DFT results

formula, symmetry, theory, result
niobium(V) oxide (Nb2O5), Ama2, GGA-PBEsol, maximum phonon frequency at Γ (simulation cell) 1002 cm⁻¹
ScN, P42/mnm, HSE06 hybrid DFT, maximum phonon frequency at Γ (simulation cell) 681.7 cm⁻¹
BaMg2S2Se, Immm, r2SCAN meta-GGA, maximum phonon frequency at Γ (simulation cell) 320.4 cm⁻¹; mixing enthalpy with respect to Immm BaMg2S3 and Immm BaMg2Se3 -9.199 meV/atom
Ge3In4O14Si, R-3m, r2SCAN meta-GGA, maximum phonon frequency at Γ (simulation cell) 852.1 cm⁻¹
vacancy-ordered double perovskite cesium zirconium bromide, -, r2SCAN+rVV10, maximum phonon frequency at Γ (simulation cell) 227.0 cm⁻¹
As2BK3, C2/c, GGA-PBEsol, maximum phonon frequency at Γ (simulation cell) 973.1 cm⁻¹
Cd2Se2TeZn, I-4m2, HSE06 hybrid DFT, maximum phonon frequency at Γ (simulation cell) 191.4 cm⁻¹
CdGeSe4Zn, I-4, r2SCAN meta-GGA, maximum phonon frequency at Γ (simulation cell) 279.0 cm⁻¹; mixing enthalpy with respect to I-42m Cd2GeSe4 and I-42m Zn2GeSe4 1.196 meV/atom